## gaseous BCl(NH3), name: amminechloroboron
G0W0@ωB97X-D3(BJ)//ωB97X-D3(BJ) results
remark: not checked against measurements
binding energy of occupied level 7 (counted from the highest, with levels of like energy grouped): 25.0 eV
binding energy of occupied level 8 (counted from the highest, with levels of like energy grouped): 30.6 eV

## gaseous RuHF, name: fluorohydridoruthenium
G0W0@ωB97X-D3(BJ)//ωB97X-D3(BJ) results
remark: not checked against measurements; a ground state's spin is unsure
binding energy of occupied level 7 (counted from the highest, with levels of like energy grouped): 12.5 eV
binding energy of occupied level 8 (counted from the highest, with levels of like energy grouped): 12.9 eV
binding energy of occupied level 9 (counted from the highest, with levels of like energy grouped): 13.6 eV
binding energy of occupied level 10 (counted from the highest, with levels of like energy grouped): 14.8 eV
binding energy of occupied level 11 (counted from the highest, with levels of like energy grouped): 15.9 eV
binding energy of occupied level 12 (counted from the highest, with levels of like energy grouped): 34.8 eV

## gaseous MoSF3, name: trifluorosulfidomolybdenum
G0W0@ωB97X-D3(BJ)//ωB97X-D3(BJ) results
remark: not checked against measurements
binding energy of occupied level 7 (counted from the highest, with levels of like energy grouped): 15.6 eV
binding energy of occupied level 8 (counted from the highest, with levels of like energy grouped): 16.0 eV
binding energy of occupied level 9 (counted from the highest, with levels of like energy grouped): 16.6 eV
binding energy of occupied level 10 (counted from the highest, with levels of like energy grouped): 16.9 eV
binding energy of occupied level 11 (counted from the highest, with levels of like energy grouped): 17.3 eV
binding energy of occupied level 12 (counted from the highest, with levels of like energy grouped): 21.5 eV

## gaseous Fe(allyl)2, name: bis(allyl)iron
G0W0@ωB97X-D3(BJ)//ωB97X-D3(BJ) results
remark: not checked against measurements
binding energy of occupied level 7 (counted from the highest, with levels of like energy grouped): 9.0 eV
binding energy of occupied level 8 (counted from the highest, with levels of like energy grouped): 9.4 eV
binding energy of occupied level 9 (counted from the highest, with levels of like energy grouped): 9.4 eV
binding energy of occupied level 10 (counted from the highest, with levels of like energy grouped): 10.6 eV
binding energy of occupied level 11 (counted from the highest, with levels of like energy grouped): 10.7 eV
binding energy of occupied level 12 (counted from the highest, with levels of like energy grouped): 12.0 eV

## gaseous OCH2CF3, name: 2,2,2-trifluoroethoxyl radical
G0W0@ωB97X-D3(BJ)//ωB97X-D3(BJ) results
remark: not checked against measurements
binding energy of occupied level 7 (counted from the highest, with levels of like energy grouped): 16.0 eV
binding energy of occupied level 8 (counted from the highest, with levels of like energy grouped): 16.4 eV
binding energy of occupied level 9 (counted from the highest, with levels of like energy grouped): 16.8 eV
binding energy of occupied level 10 (counted from the highest, with levels of like energy grouped): 16.8 eV
binding energy of occupied level 11 (counted from the highest, with levels of like energy grouped): 17.2 eV
binding energy of occupied level 12 (counted from the highest, with levels of like energy grouped): 17.3 eV

## gaseous CHFBr2, name: dibromofluoromethane
G0W0@ωB97X-D3(BJ)//ωB97X-D3(BJ) results
binding energy of occupied level 7 (counted from the highest, with levels of like energy grouped): 17.5 eV
binding energy of occupied level 8 (counted from the highest, with levels of like energy grouped): 18.9 eV

## gaseous Ta(SH)5, name: pentakis(sulfanyl)tantalum
G0W0@ωB97X-D3(BJ)//ωB97X-D3(BJ) results
remark: not checked against measurements
binding energy of occupied level 7 (counted from the highest, with levels of like energy grouped): 11.7 eV
binding energy of occupied level 8 (counted from the highest, with levels of like energy grouped): 11.9 eV
binding energy of occupied level 9 (counted from the highest, with levels of like energy grouped): 12.3 eV
binding energy of occupied level 10 (counted from the highest, with levels of like energy grouped): 13.8 eV
binding energy of occupied level 11 (counted from the highest, with levels of like energy grouped): 14.3 eV
binding energy of occupied level 12 (counted from the highest, with levels of like energy grouped): 14.8 eV

## gaseous SiMe2(OtBu), name: (tert-butoxo)dimethylsilicon
G0W0@ωB97X-D3(BJ)//ωB97X-D3(BJ) results
remark: not checked against measurements
binding energy of occupied level 7 (counted from the highest, with levels of like energy grouped): 12.7 eV
binding energy of occupied level 8 (counted from the highest, with levels of like energy grouped): 13.0 eV
binding energy of occupied level 9 (counted from the highest, with levels of like energy grouped): 13.2 eV
binding energy of occupied level 10 (counted from the highest, with levels of like energy grouped): 13.8 eV
binding energy of occupied level 11 (counted from the highest, with levels of like energy grouped): 14.1 eV
binding energy of occupied level 12 (counted from the highest, with levels of like energy grouped): 14.5 eV

## gaseous SiCl(NH2), name: amidochlorosilicon
G0W0@ωB97X-D3(BJ)//ωB97X-D3(BJ) results
binding energy of occupied level 7 (counted from the highest, with levels of like energy grouped): 17.6 eV

## gaseous GeHEt3, name: triethylgermane
G0W0@ωB97X-D3(BJ)//ωB97X-D3(BJ) results
binding energy of occupied level 7 (counted from the highest, with levels of like energy grouped): 13.9 eV
binding energy of occupied level 8 (counted from the highest, with levels of like energy grouped): 14.5 eV
binding energy of occupied level 9 (counted from the highest, with levels of like energy grouped): 15.0 eV
binding energy of occupied level 10 (counted from the highest, with levels of like energy grouped): 15.5 eV
binding energy of occupied level 11 (counted from the highest, with levels of like energy grouped): 16.6 eV
binding energy of occupied level 12 (counted from the highest, with levels of like energy grouped): 20.0 eV

## gaseous ZrCl2(NEtMe), name: dichloro(ethylmethylamido)zirconium
G0W0@ωB97X-D3(BJ)//ωB97X-D3(BJ) results
remark: not checked against measurements
binding energy of occupied level 7 (counted from the highest, with levels of like energy grouped): 12.7 eV
binding energy of occupied level 8 (counted from the highest, with levels of like energy grouped): 13.2 eV
binding energy of occupied level 9 (counted from the highest, with levels of like energy grouped): 13.2 eV
binding energy of occupied level 10 (counted from the highest, with levels of like energy grouped): 14.0 eV
binding energy of occupied level 11 (counted from the highest, with levels of like energy grouped): 15.1 eV
binding energy of occupied level 12 (counted from the highest, with levels of like energy grouped): 15.8 eV

## gaseous IrMe, name: methyliridium
G0W0@ωB97X-D3(BJ)//ωB97X-D3(BJ) results
remark: not checked against measurements
binding energy of occupied level 7 (counted from the highest, with levels of like energy grouped): 12.1 eV
binding energy of occupied level 8 (counted from the highest, with levels of like energy grouped): 14.4 eV
binding energy of occupied level 9 (counted from the highest, with levels of like energy grouped): 22.1 eV

## gaseous BF2(NH2), name: aminodifluoroborane
G0W0@ωB97X-D3(BJ)//ωB97X-D3(BJ) results
binding energy of occupied level 7 (counted from the highest, with levels of like energy grouped): 19.0 eV
binding energy of occupied level 8 (counted from the highest, with levels of like energy grouped): 19.9 eV

## gaseous TiCl(NH2)2, name: diamidochlorotitanium
G0W0@ωB97X-D3(BJ)//ωB97X-D3(BJ) results
remark: not checked against measurements
binding energy of occupied level 7 (counted from the highest, with levels of like energy grouped): 13.7 eV
binding energy of occupied level 8 (counted from the highest, with levels of like energy grouped): 16.5 eV
binding energy of occupied level 9 (counted from the highest, with levels of like energy grouped): 23.7 eV
binding energy of occupied level 10 (counted from the highest, with levels of like energy grouped): 26.1 eV

## gaseous LaOCl, name: chlorooxolanthanum
G0W0@ωB97X-D3(BJ)//ωB97X-D3(BJ) results
remark: not checked against measurements
binding energy of occupied level 7 (counted from the highest, with levels of like energy grouped): 22.6 eV
binding energy of occupied level 8 (counted from the highest, with levels of like energy grouped): 25.9 eV
binding energy of occupied level 9 (counted from the highest, with levels of like energy grouped): 26.0 eV
binding energy of occupied level 10 (counted from the highest, with levels of like energy grouped): 28.5 eV

## gaseous RhCp(C2H4)2, name: (cyclopentadienyl)bis(ethylene)rhodium
G0W0@ωB97X-D3(BJ)//ωB97X-D3(BJ) results
remark: not checked against measurements
binding energy of occupied level 7 (counted from the highest, with levels of like energy grouped): 10.5 eV
binding energy of occupied level 8 (counted from the highest, with levels of like energy grouped): 10.7 eV
binding energy of occupied level 9 (counted from the highest, with levels of like energy grouped): 12.0 eV
binding energy of occupied level 10 (counted from the highest, with levels of like energy grouped): 12.8 eV
binding energy of occupied level 11 (counted from the highest, with levels of like energy grouped): 13.2 eV
binding energy of occupied level 12 (counted from the highest, with levels of like energy grouped): 13.5 eV

## gaseous W(tBu)F5, name: (tert-butyl)pentafluorotungsten
G0W0@ωB97X-D3(BJ)//ωB97X-D3(BJ) results
remark: not checked against measurements
binding energy of occupied level 7 (counted from the highest, with levels of like energy grouped): 15.1 eV
binding energy of occupied level 8 (counted from the highest, with levels of like energy grouped): 15.4 eV
binding energy of occupied level 9 (counted from the highest, with levels of like energy grouped): 15.7 eV
binding energy of occupied level 10 (counted from the highest, with levels of like energy grouped): 15.8 eV
binding energy of occupied level 11 (counted from the highest, with levels of like energy grouped): 16.0 eV
binding energy of occupied level 12 (counted from the highest, with levels of like energy grouped): 16.4 eV

## gaseous TiF4(AsH3), name: (arsine)tetrafluorotitanium
G0W0@ωB97X-D3(BJ)//ωB97X-D3(BJ) results
remark: not checked against measurements
binding energy of occupied level 7 (counted from the highest, with levels of like energy grouped): 21.8 eV
binding energy of occupied level 8 (counted from the highest, with levels of like energy grouped): 36.0 eV

## gaseous GeCl2(py), name: dichloro(pyridine)germanium
G0W0@ωB97X-D3(BJ)//ωB97X-D3(BJ) results
binding energy of occupied level 7 (counted from the highest, with levels of like energy grouped): 11.6 eV
binding energy of occupied level 8 (counted from the highest, with levels of like energy grouped): 12.2 eV
binding energy of occupied level 9 (counted from the highest, with levels of like energy grouped): 12.5 eV
binding energy of occupied level 10 (counted from the highest, with levels of like energy grouped): 14.2 eV
binding energy of occupied level 11 (counted from the highest, with levels of like energy grouped): 15.0 eV
binding energy of occupied level 12 (counted from the highest, with levels of like energy grouped): 16.0 eV

## gaseous AsOCl, name: chlorooxoarsenic
G0W0@ωB97X-D3(BJ)//ωB97X-D3(BJ) results
remark: not checked against measurements
binding energy of occupied level 7 (counted from the highest, with levels of like energy grouped): 25.5 eV
binding energy of occupied level 8 (counted from the highest, with levels of like energy grouped): 30.1 eV

## gaseous RhCp(vtms)(CO), name: carbonyl(cyclopentadienyl)(vinyltrimethylsilane)rhodium
G0W0@ωB97X-D3(BJ)//ωB97X-D3(BJ) results
remark: not checked against measurements
binding energy of occupied level 7 (counted from the highest, with levels of like energy grouped): 10.4 eV
binding energy of occupied level 8 (counted from the highest, with levels of like energy grouped): 10.8 eV
binding energy of occupied level 9 (counted from the highest, with levels of like energy grouped): 10.8 eV
binding energy of occupied level 10 (counted from the highest, with levels of like energy grouped): 11.1 eV
binding energy of occupied level 11 (counted from the highest, with levels of like energy grouped): 13.4 eV
binding energy of occupied level 12 (counted from the highest, with levels of like energy grouped): 13.5 eV

## gaseous Rh(CNMe), name: (methyl isocyanide)rhodium
G0W0@ωB97X-D3(BJ)//ωB97X-D3(BJ) results
remark: not checked against measurements
binding energy of occupied level 7 (counted from the highest, with levels of like energy grouped): 13.9 eV
binding energy of occupied level 8 (counted from the highest, with levels of like energy grouped): 16.2 eV
binding energy of occupied level 9 (counted from the highest, with levels of like energy grouped): 18.3 eV
binding energy of occupied level 10 (counted from the highest, with levels of like energy grouped): 24.6 eV
binding energy of occupied level 11 (counted from the highest, with levels of like energy grouped): 29.3 eV

## gaseous GeMe3(OSiH3), name: trimethyl(siloxy)germane
G0W0@ωB97X-D3(BJ)//ωB97X-D3(BJ) results
binding energy of occupied level 7 (counted from the highest, with levels of like energy grouped): 14.3 eV
binding energy of occupied level 8 (counted from the highest, with levels of like energy grouped): 14.7 eV
binding energy of occupied level 9 (counted from the highest, with levels of like energy grouped): 16.4 eV
binding energy of occupied level 10 (counted from the highest, with levels of like energy grouped): 18.2 eV

## gaseous CH2C≡CH, name: propargyl radical
G0W0@ωB97X-D3(BJ)//ωB97X-D3(BJ) results
remark: not checked against measurements
binding energy of occupied level 7 (counted from the highest, with levels of like energy grouped): 18.2 eV
binding energy of occupied level 8 (counted from the highest, with levels of like energy grouped): 22.3 eV
binding energy of occupied level 9 (counted from the highest, with levels of like energy grouped): 23.0 eV
binding energy of occupied level 10 (counted from the highest, with levels of like energy grouped): 25.1 eV